Compound, System, Theory, Remark, Apparent activation energy relative to the separated reactants [eV], Activation energy E_a referenced to the adsorbed state [eV], Adsorbed-product state energy with respect to the isolated reactants [eV], "Reaction energy including product desorption, relative to the separated reactants [eV]"
amorphous SiO2 surface bearing 4.1 OH groups per nm², "reaction O-H* + MoO2Cl2 → O-MoO2Cl* + HCl at a full inhibitor layer of 2,2,6,6-tetramethyl-3,5-heptanedione (enol) (bound by Hthd + OH* → C11H19O2* + H2O; 1.4 per nm²), supercell area of 1.45 nm²", r2SCAN+rVV10, not checked against measurements; one patch of a glass that a learned potential made; the reference layer relaxed to a lower form; the slab has a lower form, 0.18, 0.80, -0.14, 0.22